Computed values

We ran r²SCAN+U+rVV10 on Mg3BeCr8F48 in P-1 and found that its formation energy is -2.6 eV/atom.
We ran r²SCAN+rVV10 on Y4CdS2 in Cmcm and found that its formation energy is -1.5 eV/atom.
We ran r2SCAN on lithium barium antimonide (LiBaSb) in P6₃/mmc, no. 194 and found that its formation energy is -1.2 eV/atom.
We ran r2SCAN on lithium thallium oxide (LiTl₃O₂) in C2/m, no. 12 and found that its formation energy is -0.9 eV/atom.
When the La-Pd-Al compound La₂Pd₄Al₃ in C2/m, no. 12 is calculated with r2SCAN, the formation energy is -0.6 eV/atom.
When Ho2O2S in P-3m1 is calculated with r2SCAN, the formation energy is -3.6 eV/atom.
When palladium tin telluride (Pd₂SnTe) in P6̄m2, no. 187 is calculated with r²SCAN+rVV10, the formation energy is -0.5 eV/atom.
We ran r2SCAN on barium magnesium fluoride (Ba₂MgF₆) in I4/mmm, no. 139 and found that its formation energy is -4.1 eV/atom.